Computed values

Within DFT (r2SCAN), Ag2Zn2F7 (P-1) is found to have a C44 of 23.2 GPa, a C55 of 17.5 GPa, a C66 of 20.5 GPa, a C14 of 4.3 GPa, a C15 of 7.2 GPa and a C16 of -17.3 GPa. tin(II) methylphosphonate (P2_1/c) was studied in r²SCAN+rVV10, where its C46 equals -1.9 GPa. Within r²SCAN+rVV10, C12H16CoN6O2S2 (P-1) is found to have a C11 of 22.8 GPa, a C12 of 5.9 GPa, a C13 of 13.5 GPa, a C22 of 37.1 GPa, a C23 of 2.7 GPa and a C33 of 25.5 GPa. Au5Ge (Cmmm) was studied in DFT (r2SCAN) (remark: elastically unstable), where its C44 equals -5.7 GPa, its C55 equals 1.6 GPa and its C66 equals 10.6 GPa. Within DFT (r2SCAN), GaHf5S8 (C2/m) is found to have a C46 of 6.2 GPa. La4SbAsS2 (P2/m) was studied in r²SCAN+rVV10, where its C44 equals 59.8 GPa, its C55 equals 59.3 GPa, its C66 equals 44.2 GPa, its C15 equals -25.4 GPa, its C25 equals 22.5 GPa and its C35 equals 0.3 GPa. Within DFT (r2SCAN), PdAg5 (Cmmm) is found to have a C44 of 51.1 GPa, a C55 of 49.2 GPa and a C66 of 53.6 GPa. Within DFT (r2SCAN), Mg5TiIn2 (Amm2) is found to have a C44 of 21.8 GPa, a C55 of 32.0 GPa and a C66 of 26.5 GPa. Within r²SCAN+rVV10, Ca(N3)2·2H2O (P21/c) is found to have a C44 of 11.7 GPa, a C55 of 15.6 GPa, a C66 of 30.9 GPa, a C15 of 10.9 GPa, a C25 of 4.0 GPa and a C35 of 7.5 GPa. Rh3PtB2 (Pm) was studied in DFT (r2SCAN), where its C46 equals -1.3 GPa. Within r²SCAN+rVV10, C13H20O2 (Cc) is found to have a C46 of 2.9 GPa. Within DFT (r2SCAN), LaRu2P (Cmcm) is found to have a C44 of 65.9 GPa, a C55 of 92.1 GPa and a C66 of 50.3 GPa.